Simulation summary

| Crystal | System | Method | Remark | a_iso(⁶⁷Zn) [MHz] | Zn-67 anisotropic HFCC A_dip (A∥ = A_iso + 2A_dip) [MHz] |
|---|---|---|---|---|---|
| wurtzite zinc(II) oxide | N_O–S_O pair, charge +2, spin 1/2, about C1 symmetry, nucleus: Zn with 2 O at 1.85 to 1.86 Å, 1 N at 2.07 Å and 1 S at 2.38 Å, 2.07 Å from the atom with the most spin | HSE06 | the isotropic part lacks core polarization | -8.66 | 5.60 |